First-principles data

Within r2SCAN, NbFeCoGa (F-43m) (remark: metallic, and in good metals electrons carry most of the heat) is found to have a B/G of 1.76, a longitudinal acoustic velocity of 5.96 km s⁻¹, a shear wave velocity of 3.38 km s⁻¹, a Debye velocity of 3.76 km s⁻¹, a Debye temperature of 474 K and a minimal lattice thermal conductivity (k_min) of 1.3 W/(m K).

Within r2SCAN, Pd9Cu2Sn (#123) is found to have an avg. Bader charge (Pd) of -0.17 e, an avg. Bader charge (Cu) of 0.31 e and an avg. Bader charge (Sn) of 0.91 e.

Within r2SCAN, Y3Ru2Ga (P4/mmm) is found to have a real part of the dielectric constant at a wavelength of 633 nm of -2.5 and an imaginary dielectric function ε_2(633 nm) of 15.

Y5Sc4Pd4 (#87) was studied in r2SCAN (remark: metallic, and in good metals electrons carry most of the heat), where its B/G equals 3.45, its longitudinal acoustic velocity equals 4.08 km s⁻¹, its shear wave velocity equals 1.87 km s⁻¹, its Debye velocity equals 2.11 km s⁻¹, its Debye temperature equals 217 K and its minimal lattice thermal conductivity (k_min) equals 0.52 W/(m K).

C12H8CuN4O2 (P-1) was studied in r²SCAN+rVV10, where its E_VBM − E_VBM(opposite spin) equals 0.30 eV and its E_CBM(opposite spin) − E_CBM equals 0.33 eV.

Within r2SCAN, HgCd(SCN)4 (#82) is found to have an avg. Bader charge (Hg) of 0.65 e, an avg. Bader charge (Cd) of 1.40 e, an avg. Bader charge (C) of 0.61 e, an avg. Bader charge (N) of -1.40 e and an avg. Bader charge (S) of 0.28 e.

PbFeGe3O7(OH)2·H2O (P21/m) was studied in r²SCAN+U shifted to the HSE06 gap, where its photon energy at which the direct absorption coefficient reaches 1 μm⁻¹ equals 4.19 eV, its calculated absorption onset energy minus bandgap equals 1.02 eV, its photon energy at which the direct absorption coefficient reaches 10 μm⁻¹ equals 5.10 eV, its optical absorption coefficient for vertical transitions at a wavelength of 589 nm equals 0.00 per μm and its ideal solar cell efficiency for a 0.5 μm thick absorber with direct absorption only equals 0.4 %.

Cs3Li2SnI9 (P-3m1) was studied in r²SCAN+rVV10, where its centre of gravity of the occupied I 5p states with respect to the top of the valence band equals -1.42 eV.

Sr2Sn2AsP (#99) was studied in r²SCAN+rVV10, where its Sn–P nearest-neighbor distance equals 2.46 angstrom, its Sn–As nearest-neighbor distance equals 2.54 angstrom, its Sr–P nearest-neighbor distance equals 3.07 angstrom and its Sr–As nearest-neighbor distance equals 3.09 angstrom.

Ba2Au3ZnSb4 (#115) was studied in r²SCAN+rVV10, where its avg. Bader charge (Ba) equals 1.34 e, its avg. Bader charge (Au) equals -0.78 e, its avg. Bader charge (Zn) equals 0.18 e and its avg. Bader charge (Sb) equals -0.13 e.

Sr2Pt3AgAs4 (#115) was studied in r2SCAN, where its imaginary part of the interband dielectric function at 3 eV equals 7.5 and its imaginary part of the interband dielectric function at 5 eV equals 7.3.

KFeHBP2O9 (#2) was studied in r²SCAN+U shifted to the HSE06 gap, where its photon energy at which the direct absorption coefficient reaches 1 μm⁻¹ equals 4.20 eV, its calculated absorption onset energy minus bandgap equals 0.01 eV, its photon energy at which the direct absorption coefficient reaches 10 μm⁻¹ equals 4.33 eV, its optical absorption coefficient for vertical transitions at a wavelength of 589 nm equals 0.00 per μm and its ideal solar cell efficiency for a 0.5 μm thick absorber with direct absorption only equals 0.0 %.

CsCdHSe2 (#67) was studied in r²SCAN+rVV10, where its Cs 5p electron count per atom (filled states) equals 6.0, its centre of gravity of the occupied Cs 5p states with respect to the top of the valence band equals -8.24 eV, its Cd 4d electron count per atom (filled states) equals 10, its centre of gravity of the occupied Cd 4d states with respect to the top of the valence band equals -7.79 eV, its H 1s electron count per atom (filled states) equals 0.7 and its centre of gravity of the occupied H 1s states with respect to the top of the valence band equals -4.44 eV.

Within r2SCAN, NaMgIrH6 (#215) is found to have a r2SCAN gap without SOC of 4.10 eV.

Ba2PtGaN (P21/m) was studied in r²SCAN+rVV10, where its free-carrier plasma energy without interband screening equals 2.54 eV, its smallest eigenvalue of the unscreened plasma frequency tensor equals 0.93 eV, its energy of the lowest plasmon mode equals 10.50 eV, its percentage of solar radiation absorbed by an opaque slab equals 59 %, its luminous transmittance T_lum for a 10 nm thin film equals 41 % and its width of the hyperbolic region equals 1.15 eV.

Within r2SCAN, SrCa2Au2 (#127) is found to have an electronic density of states at the Fermi level N(E_F) of 0.79 per eV per atom.